{"compound": "(100)-oriented cristobalite-type boron arsenate surface", "space_group": "I-4, no. 82", "method": "r2SCAN", "E_ads (H₂O, metal/metalloid ion site) [eV]": -0.97}
{"compound": "Mg₄Al₆O₁₂Se", "space_group": "I-43m, no. 217", "method": "HSE06", "calculated bandgap [eV]": 5.04}
{"compound": "Hg9O2F14", "space_group": "P-3", "method": "an optimally tuned hybrid with spin-orbit coupling", "calculated bandgap [eV]": 2.33}
{"compound": "FeCoSi2", "space_group": "Fm-3m", "method": "r2SCAN", "V/N [Å³/atom]": 10.3}
{"compound": "NaCu₃S₂", "space_group": "Fd-3m, no. 227", "method": "r2SCAN+rVV10", "V/N [Å³/atom]": 16.8}
{"compound": "BaLaMgAsO6", "space_group": "P42/mmc", "method": "r2SCAN", "V/N [Å³/atom]": 12.0}
{"compound": "KCr₂Te₄", "space_group": "P2₁/m, no. 11", "method": "r2SCAN+rVV10", "K_0 [GPa]": 27}
{"compound": "(010)-oriented NbSbO₅ surface", "space_group": "Cc, no. 9", "method": "r2SCAN", "surface energy per unit area [J m-2]": 1.03}
{"compound": "(10-13)-oriented C14 HfAl₂ surface", "method": "PBEsol", "surface energy per unit area [J m-2]": 1.87}
{"compound": "Lu2Mn2B7C", "space_group": "Pmc21", "method": "r2SCAN", "K_0 [GPa]": 214}
{"compound": "MgCdAs₄", "space_group": "F222, no. 22", "method": "QSGW", "calculated bandgap [eV]": 1.79}
{"compound": "MgZn2Cl6", "space_group": "C2/c", "system": "(110) surface", "method": "r2SCAN+rVV10", "ionisation energy [eV]": 7.85}
{"compound": "Au₃Ti₈N₆", "space_group": "R3m, no. 160", "method": "r2SCAN", "ρ [g/cc]": 8.78, "energy above the lowest-energy combination of other phases [meV per atom]": 29, "energy of cohesion [eV/atom]": 5.99, "N(E_F) [per eV per atom]": 0.44}
{"compound": "Ac₂O₂Te", "space_group": "I4/mmm, no. 139", "method": "r2SCAN", "calculated E_g^dir [eV]": 2.77}
{"compound": "NdYGe2", "space_group": "Pmn21", "method": "r2SCAN", "remark": "4f moments left out", "magnetic moment [μB/atom]": 0.00}
{"compound": "B6AsP5", "space_group": "P31m", "method": "r2SCAN", "magnetic moment [μB/atom]": 0.00}
{"compound": "GaAl₆Sb₇", "space_group": "R3, no. 146", "method": "r2SCAN+rVV10", "V/N [Å³/atom]": 29.1}
{"compound": "In2BiTe", "space_group": "R-3m", "method": "r2SCAN+rVV10", "E_f [eV/atom]": -0.19}
{"compound": "CeSc6In9(BO3)16", "space_group": "R-3", "method": "HSE06", "calculated energy gap including spin-orbit interaction [eV]": 3.04, "ρ [g/cc]": 4.72, "energy above the lowest-energy combination of other phases [meV per atom]": 9}
{"compound": "(001)-oriented K₃BiPa₂O₉ surface", "space_group": "Cmmm, no. 65", "method": "r2SCAN", "ionisation energy [eV]": 4.59}
{"compound": "CsZr2N3", "space_group": "P-3m1", "method": "r2SCAN", "K_0 [GPa]": 134}
{"compound": "(111)-oriented zirconium diphosphide surface", "space_group": "C2/m, no. 12", "method": "r2SCAN", "vacuum work function [eV]": 4.59}
{"compound": "Pt₆GeSi", "space_group": "I-42m, no. 121", "method": "r2SCAN", "magnetic moment [μB/atom]": 0.00}
{"compound": "HfZrI₈", "space_group": "P2, no. 3", "method": "r2SCAN", "E_f [eV/atom]": -1.07}
{"compound": "GaAl₄P₅", "space_group": "Cmc2₁, no. 36", "method": "r2SCAN", "E_f [eV/atom]": -0.69}
{"compound": "(201)-oriented MoAlSi surface", "space_group": "C2, no. 5", "method": "r2SCAN", "vacuum work function [eV]": 4.57}
{"compound": "SiSF₂", "space_group": "Amm2, no. 38", "method": "r2SCAN", "calculated E_g^dir [eV]": 5.47}
{"compound": "Ac₂Si₂S₇", "space_group": "P-1, no. 2", "method": "r2SCAN", "calculated bandgap [eV]": 2.82}
{"compound": "Cd₁₄SnSe₁₆", "space_group": "Cm, no. 8", "system": "Cuᵢ center", "method": "r2SCAN+rVV10", "remark": "may include the filling of a band", "single-atom copper binding energy in the host [eV]": 0.12}
{"compound": "Ni₃CuZn₄", "space_group": "P4/mmm, no. 123", "method": "r2SCAN", "V/N [Å³/atom]": 11.8}
{"compound": "AlSiP", "space_group": "R3m", "system": "Mg on Al's site", "method": "a hydrogen-like model (on r2SCAN's band mass)", "remark": "a hydrogen-like estimate", "trap depth of the deepest defect level, relative to the nearest band edge [eV]": 0.07, "dopant acceptor ionization energy E_A − E_V [eV]": 0.07}
{"compound": "Nb₃Ni", "space_group": "Pm-3n, no. 223", "method": "r2SCAN", "magnetic moment [μB/atom]": 0.00}